Simulation summary

According to DFT-HSE06, Ru$_{\mathrm{Pb}}$ in lead zirconate titanate 50/50 (R3m) (substitutional site 3a, coordination number 9 with O ligands, mean bond length at the site 2.77 Å) (remark: this charge state isn't settled) has a nearest-neighbor Ru-O distance (charge state +5) of 1.60 Å, a Ru off-site displacement, q = +5 of 0.97 Å, a nearest-neighbor Ru-O distance (charge state +4) of 1.60 Å, a Ru off-site displacement, q = +4 of 0.98 Å, a nearest-neighbor Ru-O distance (charge state +1) of 1.94 Å and a Ru off-site displacement, q = +1 of 1.31 Å. At the DD-RSH-CAM level, Ru$_{\mathrm{Te}}$ in paratellurite (tellurium(IV) oxide) (remark: this charge state isn't settled) shows a nearest-neighbor Ru-O distance (charge state +4) of 1.65 Å, a Ru off-site displacement, q = +4 of 0.41 Å, a nearest-neighbor Ru-O distance (charge state +1) of 1.72 Å, a Ru off-site displacement, q = +1 of 0.26 Å, a nearest-neighbor Ru-O distance (charge state 0) of 1.80 Å and a Ru off-site displacement, q = 0 of 0.26 Å. At the DFT-r2SCAN level, Ru$_{\mathrm{Ti}}$ in tetragonal barium titanium oxide (P4mm) (remark: the perfect host is probably unstable at 0 K) shows a nearest-neighbor Ru-O distance (charge state +4) of 1.86 Å, a Ru off-site displacement, q = +4 of 0.12 Å, a nearest-neighbor Ru-O distance (charge state +3) of 1.86 Å, a Ru off-site displacement, q = +3 of 0.13 Å, a nearest-neighbor Ru-O distance (charge state +2) of 1.90 Å and a Ru off-site displacement, q = +2 of 0.11 Å. According to DFT-r2SCAN, Ru$_{\mathrm{Al}}$ in YAG (yttrium aluminum garnet) (Ia-3d) (substitutional site 16a, coordination number 6 with O ligands, mean bond length at the site 1.92 Å) has a nearest-neighbor Ru-O distance (charge state +2) of 1.95 Å, a Ru off-site displacement, q = +2 of 0.00 Å, a nearest-neighbor Ru-O distance (charge state +1) of 2.00 Å, a Ru off-site displacement, q = +1 of 0.00 Å, a nearest-neighbor Ru-O distance (charge state 0) of 2.05 Å and a Ru off-site displacement, q = 0 of 0.00 Å. At the DFT-r2SCAN level, Ru$_{\mathrm{Y}}$ in rhombohedral yttrium oxide fluoride (R-3m) shows a nearest-neighbor Ru-O distance (charge state +3) of 1.77 Å, a Ru off-site displacement, q = +3 of 0.27 Å, a nearest-neighbor Ru-O distance (charge state +2) of 1.79 Å, a Ru off-site displacement, q = +2 of 0.27 Å, a nearest-neighbor Ru-O distance (charge state +1) of 1.90 Å and a Ru off-site displacement, q = +1 of 0.24 Å. According to DFT-HSE06, Ru$_{\mathrm{i}}$ in trigonal LN (remark: the guest may have taken a host atom's site) has a nearest-neighbor Ru-O distance (charge state +4) of 1.92 Å, a nearest-neighbor Ru-O distance (charge state +3) of 2.02 Å, a nearest-neighbor Ru-O distance (charge state +2) of 2.07 Å and a nearest-neighbor Ru-O distance (charge state +1) of 2.07 Å. At the DFT-HSE06 level, interstitial Ru in HfO2 (Pca21) shows a nearest-neighbor Ru-O distance (charge state +5) of 1.89 Å, a nearest-neighbor Ru-O distance (charge state +4) of 1.90 Å, a nearest-neighbor Ru-O distance (charge state +3) of 1.94 Å, a nearest-neighbor Ru-O distance (charge state +2) of 2.01 Å, a nearest-neighbor Ru-O distance (charge state +1) of 2.01 Å and a nearest-neighbor Ru-O distance (charge state 0) of 2.02 Å. According to DD-RSH-CAM, Ru$_{\mathrm{W}}$ in tungstic oxide (P2$_{1}$/c) has a nearest-neighbor Ru-O distance (charge state -4) of 1.93 Å and a Ru off-site displacement, q = -4 of 0.20 Å. According to DFT-HSE06, Ru$_{\mathrm{Al}}$ in rhombohedral lanthanum aluminum oxide (R-3c) has a nearest-neighbor Ru-O distance (charge state +2) of 1.91 Å, a Ru off-site displacement, q = +2 of 0.00 Å, a nearest-neighbor Ru-O distance (charge state +1) of 1.92 Å, a Ru off-site displacement, q = +1 of 0.00 Å, a nearest-neighbor Ru-O distance (charge state 0) of 1.99 Å and a Ru off-site displacement, q = 0 of 0.00 Å. At the DFT-r2SCAN level, Ru$_{\mathrm{i}}$ in tetragonal lead titanium oxide (remark: this charge state isn't settled) shows a nearest-neighbor Ru-O distance (charge state +3) of 1.92 Å and a nearest-neighbor Ru-O distance (charge state +2) of 2.08 Å. At the DFT-r2SCAN level, Ru$_{\mathrm{Sr}}$ in cubic strontium titanium oxide shows a nearest-neighbor Ru-O distance (charge state -2) of 2.10 Å and a Ru off-site displacement, q = -2 of 1.65 Å. According to DD-RSH-CAM, Ru$_{\mathrm{i}}$ in alpha-stannous oxide has a nearest-neighbor Ru-O distance (charge state +2) of 2.16 Å, a nearest-neighbor Ru-O distance (charge state +1) of 2.17 Å and a nearest-neighbor Ru-O distance (charge state 0) of 2.27 Å. According to DD-RSH-CAM, Ru$_{\mathrm{i}}$ in polar orthorhombic zirconium oxide (remark: this charge state isn't settled) has a nearest-neighbor Ru-O distance (charge state +5) of 1.88 Å, a nearest-neighbor Ru-O distance (charge state +4) of 1.88 Å, a nearest-neighbor Ru-O distance (charge state +3) of 1.94 Å, a nearest-neighbor Ru-O distance (charge state +2) of 2.02 Å, a nearest-neighbor Ru-O distance (charge state 0) of 2.02 Å and a nearest-neighbor Ru-O distance (charge state -2) of 1.99 Å. At the DD-RSH-CAM level, Ru on Ge's site in α-quartz GeO2 (P3121) shows a nearest-neighbor Ru-O distance (charge state -3) of 1.91 Å and a Ru off-site displacement, q = -3 of 0.60 Å. According to DD-RSH-CAM, Ru$_{\mathrm{i}}$ in A-type lanthanum(III) oxide has a nearest-neighbor Ru-O distance (charge state +5) of 1.94 Å, a nearest-neighbor Ru-O distance (charge state +4) of 1.94 Å, a nearest-neighbor Ru-O distance (charge state +3) of 2.11 Å, a nearest-neighbor Ru-O distance (charge state +2) of 2.18 Å, a nearest-neighbor Ru-O distance (charge state +1) of 2.20 Å and a nearest-neighbor Ru-O distance (charge state 0) of 2.10 Å. According to DFT-r2SCAN, Ru$_{\mathrm{i}}$ in wurtzite beryllia has a nearest-neighbor Ru-O distance (charge state +5) of 1.88 Å, a nearest-neighbor Ru-O distance (charge state +4) of 1.88 Å, a nearest-neighbor Ru-O distance (charge state +3) of 1.97 Å, a nearest-neighbor Ru-O distance (charge state +2) of 2.01 Å, a nearest-neighbor Ru-O distance (charge state +1) of 2.05 Å and a nearest-neighbor Ru-Be distance (charge state 0) of 1.91 Å.